Calculated properties

Calculations on Mn2MoN (space group R3m) with GGA-PBEsol yield a lattice constant a of 2.649 Å, a lattice constant c of 20.54 Å, a density of 8.775 g/cm³, a mean distance to the nearest neighbour of 2.124 Å, a shortest distance from N to its first shell of neighbours of 1.937 Å and a longest distance from N to its first shell of neighbours of 1.974 Å.
With MS1, we obtain for Zn2P2O7 (space group P21/c) a calculated band gap of 4.50 eV.